Calculated properties

Al2Au2Zn (012) surface (#59)
functional: DFT (r2SCAN)
electron work function: 4.31 eV

MgSc2Te4 (C2/m), temperature: 300
functional: Boltzmann equation in the hybrid HSE06
orientationally averaged κph at T = 300 K from the BTE with HSE06 force constants: 2.83 W m⁻¹ K⁻¹
HSE06-BTE phonon thermal conductivity at 300 K, minimised over all directions: 2.05 W m⁻¹ K⁻¹
κL anisotropy (max/min) at 300 K from the HSE06 phonon BTE: 1.80
HSE06 average phonon linewidth-to-frequency ratio at 300 K: 2.5 %
κC/(κP + κC) at 300 K (phonon BTE, HSE06): 4.40 %

NaSn3Te4 (Cmmm), (010) surface
functional: r2SCAN+rVV10
surface energy: 0.32 J/m²

Ge2S2Te (#9)
functional: AMSET without the carriers' screening of phonons (r2SCAN's bands fitted to HSE06's, with spin-orbit coupling)
AMSET carrier mobility at a p-type doping level of 10¹⁹ cm⁻³ and T = 600 K: 5 cm²/Vs

CoV (#227)
functional: DFT (r2SCAN)
V/N: 11.8 Å³ per atom

defect chalcopyrite Al2CdSe4 (#82)
functional: PBEsol, with HSE06's band energies
μ(m*_DOS/m0)^(3/2) for holes: 26 cm²/Vs
in-plane hole mobility (ab plane of a tetragonal, trigonal or hexagonal crystal): 15 cm²/Vs

AsLiO5Ti (#62)
functional: hybrid DFT (HSE06)
calculated minimum direct energy gap: 5.47 eV
calculated band gap in the presence of spin-orbit coupling: 5.34 eV
D_calc: 3.77 g cm⁻³
energy relative to the most stable decomposition products: -7 meV atom⁻¹

NiSn2Sr (100) surface (#63), no spin
functional: r2SCAN+rVV10
electron work function: 3.62 eV

MgHgSnSiP4 (I-4), (123) surface
functional: DFT (r2SCAN)
remark: may be polar
surface energy: 0.82 J/m²

CoNbSn (#216)
functional: hybrid DFT (HSE06)
calculated minimum direct energy gap: 1.68 eV

Cu3F2O6Se2 (#12), element: O, hole: whole
functional: r2SCAN+U, with a whole hole
position of the first maximum of dμ/dE in the r2SCAN+U O K-edge XAS: 530.3 eV
energy of the first peak in the r2SCAN+U O K-edge XANES: 532.16 eV
absorption cross section at the first peak of the O K edge (r2SCAN+U): 1.288 Mb
position of the most intense O K-edge XANES peak (r2SCAN+U): 532.2 eV

Mg2Te3O8 (C2/c)
functional: hybrid DFT (HSE06)
calculated VBM–CBM gap: 4.78 eV

N2ScTi2 (#166), spin-orbit: if heavy
functional: DFT (r2SCAN)
r2SCAN electron-phonon resistivity at 300 K in the lowest-resistivity direction, including any SOC correction: 37.15 μΩ cm
maximum-to-minimum directional resistivity ratio from r2SCAN with any spin-orbit coupling correction: 1.09
ρph(77 K) from Ziman's formula (r2SCAN, with any SOC correction): 2.41 μΩ cm
phonon-limited TCR at 300 K (r2SCAN, including any SOC correction): 0.448 % per K
r2SCAN Drude scattering time τ of electrons at 300 K, including any SOC correction: 12.6 fs
bare plasma frequency from the r2SCAN functional, after any correction for spin-orbit effects: 3.19 eV

Cd3SeTe2 (#9)
functional: derived from AMSET without the carriers' screening of phonons (r2SCAN's bands fitted to HSE06's, with spin-orbit coupling), and from the phonons' Boltzmann equation (r2SCAN+rVV10)
ZT_max (n-type, T = 600 K, κph scaled from 300 K): 0.156

BCu2FeO5 (#14)
functional: r2SCAN+U
r2SCAN+U BTE phonon MFP at 50% thermal conductivity accumulation at 300 K: 21.9 nm
4-phonon to total scattering rate ratio τ_4ph⁻¹/τ_tot⁻¹ for heat-carrying modes (phonon BTE, r2SCAN+U, 300 K): 10.7 %
ratio of polycrystalline (50 nm grains) to single-crystal lattice thermal conductivity at 300 K in r2SCAN+U: 68.2 %

Ca3In2O6 (#26)
functional: r2SCAN+U
net magnetic moment μ: 0.00 μB per atom

MgO3S (#62)
functional: DFT (r2SCAN)
shear modulus: 60 GPa
modulus of elasticity: 148 GPa

In5IrNa (100) surface (#123)
functional: DFT (r2SCAN)
surface energy: 0.70 J/m²

Ir4La3Mg7 (#12)
functional: DFT (r2SCAN)
median-to-maximum ratio of the plasma frequencies along the three principal axes: 0.91
total solar absorptance of a smooth, flat surface: 39 %
luminous transmittance in daylight (10 nm film): 23 %
−ε1/ε2 at 633 nm: 0.12
power reflection coefficient at 633 nm: 57 %
ΔR between polarizations at 633 nm: 1 points

Co4PrTh (111) surface (#47)
functional: DFT (r2SCAN)
surface energy: 1.36 J/m²

NaSbSn3Te5 (#160)
functional: hybrid DFT (HSE06)
net magnetic moment μ: 0.00 μB per atom

MgNi4O8 (#166)
functional: r2SCAN+U
remark: without scattering by spins
κph,a (600 K, r2SCAN+U BTE): 19.37 W m⁻¹ K⁻¹
lattice thermal conductivity along the b axis at 600 K (BTE, r2SCAN+U): 19.37 W m⁻¹ K⁻¹
c-axis lattice thermal conductivity at 600 K from the Boltzmann transport equation with r2SCAN+U: 4.16 W m⁻¹ K⁻¹
lattice thermal conductivity along the most conductive direction at 600 K (BTE, r2SCAN+U): 19.37 W m⁻¹ K⁻¹
r2SCAN+U BTE mean phonon thermal conductivity at 600 K neglecting phonon-isotope scattering: 14.55 W m⁻¹ K⁻¹

F4K2Pd (001) surface (#12)
functional: r2SCAN+rVV10
surface energy: 0.29 J/m²

PSY2 (#166)
functional: DFT (r2SCAN)
net magnetic moment μ: 0.00 μB per atom